Computed values

K2NpI6 (space group R-3, #148) by r2SCAN+rVV10 → net moment μ_net of the free-standing layer 3 μB per formula unit, layer thickness between outermost atomic planes 3.48 Å, lattice strain on going from bulk to free-standing monolayer -0.6 %